First-principles data

| crystal | symmetry | system | functional | resistivity at 300 K [μΩ cm] |
|---|---|---|---|---|
| Ta2WNbP4 (tantalum tungsten niobium phosphide) | #187 | - | PBEsol | 23.0 |
| Mg6InAl | Amm2 | - | r2SCAN | 8.4 |
| Ru5Cu3 | P-6m2 | on the lattice of Ru5Pt3 | r2SCAN | 18.3 |
| SrAu2P (strontium gold phosphide) | #119 | - | PBEsol | 98.0 |
| Ti5TaAl2C4 (titanium tantalum aluminum carbide) | #156 | - | r2SCAN | 35.6 |
| Mg-Zr-Al compound MgZr2Al | #123 | - | PBEsol | 28.3 |
| TaTiSi2 (tantalum titanium silicide) | #38 | in the ZrTiSi2 lattice | PBEsol | 33.1 |
| Ti-Al-Sn compound Ti2AlSn | #119 | - | PBEsol | 28.2 |